DFT results

r²SCAN predicts that an O atom (bonded to 3 In; 3.39 Å from the defect) at an O vacancy (charge 0; the missing O was bonded to 3 In; nearest metals In at 1.8 Å, In at 1.9 Å, In at 2.3 Å, Ga at 3.2 Å and Zn at 3.6 Å) in amorphous InGaZnO4 of low density (4.75 g/cm³) (remark: such values missed their lab check; a learned potential made the glass) has a C_Q(¹⁷O) of 5.53 MHz and an asymmetry parameter of the nuclear quadrupole interaction of 0.62.